Simulation summary

second transition state in the aqueous cleavage of the Si-O bond of Si(OSi(OH)3)(OH)2-OSi(OH)3 (a cluster model of SiO2) by water (helped by H3PO4), 3 further explicit waters, etchant at 1 mol/L, associative path; at this point: Si-O breaks and 2 H transfers | B3LYP-D4/C-PCM | length of the Si–O bond to the leaving group: 1.956 Å | unsigned wavenumber of the imaginary mode: 426 cm-1